Computed values

Within GLLB-SC, Ta₂O₅ (#2) (using the V₂O₅ cell parameters) is found to have an electron effective mass of 1.24 mₑ.